Simulation summary

Compound, Case, Method, Remark, Core-level F 1s binding-energy shift (relative to F bonded to B in gaseous BF3) [eV]
a-HfO2 with F coverage of 6.7 nm⁻², "F atom (bonded to B, and to Hf of the surface; one of 2 alike) of intact adsorbed BF3, adsorbed at an areal density of 0.84/nm²", HSE06 ΔSCF on r2SCAN+rVV10 geometries, "not checked against measurements; one small patch, and a learned potential made the glass; the surface is metastable, as it has a lower form", -2.93